Calculated properties

Q: What does DFT-r2SCAN give for Ti4C3N [Pm-3m] (remark: without LO-TO splitting)?
A: The highest phonon wavenumber at q = 0 (without LO–TO splitting) is 615 cm^-1.

Task: estimate the r²SCAN+U result for andradite garnet Ca3Fe2O12Si3.
Answer: first-neighbor distance r(Si–O) 1.65 Å, first-neighbor distance r(Fe–O) 2.03 Å and first-neighbor distance r(Ca–O) 2.36 Å

Q: What does DFT-r2SCAN give for AlLa6Mg22 [#225]?
A: The 1D u_rms(La) at 0 K is 0.045 Å, the 1D u_rms(Mg) at 0 K is 0.064 Å and the 1D u_rms(Al) at 0 K is 0.069 Å.

Task: estimate the r²SCAN+rVV10 result for epsilon-indium(II) selenide [#187] (at 600 K).
Answer: κ_L 3.5 W/m·K, lattice thermal conductivity κ_pure of isotopically pure material 3.5 W/m·K, κ_ph with boundary scattering for 100 nm grains 2.3 W/m·K, phononic thermal diffusivity 2.5 mm²/s, C_V 1.39 MJ/(m³ K) and heat-capacity-weighted anharmonic linewidth-to-frequency ratio in percent 2.3